Computed values

When the InGaNAs(11-20) surface (No. 156) (5.6 Å thin film) is calculated with DFT (PBEsol), the calculated band gap is 0.5 eV.